Computed values

formula & system & theory & remark & barrier along the proposed path, relative to the separately adsorbed reactants [eV] \\
\hline
the reaction RhCl(CO)2* + Al* → Rh(CO)2* + AlCl* on Al/Rh-terminated RhAl(110) precovered with 15.8 Al per nm² & 1.01 nm² cell & rev-vdW-DF2 & this method missed its lab check on clean surfaces' barriers; the surface itself rearranges; a bond is so stretched that an adsorbate may be little more than its pieces; an adsorbed state may be short-lived; it may split as it lands; no saddle, as the path falls straight to the products; the top lies below the separated reactants or products & -0.39 \\
reaction Me-amd* + HI* → HMe-amd* + I* on Cu(111) & HMe-amd: N,N'-dimethylacetamidine, Me-amd: N,N'-dimethylacetamidinate & rev-vdW-DF2 & this method missed its lab check; no saddle, as the path falls straight to the products & 0.00 \\
reaction Ni(CH2CHCH2)(Cp)* + H* → Ni(Cp)* + CH3CHCH2* on Al-terminated NiAl(100) & - & rev-vdW-DF2 & this method missed its lab check; no saddle was found on the path & 0.85 \\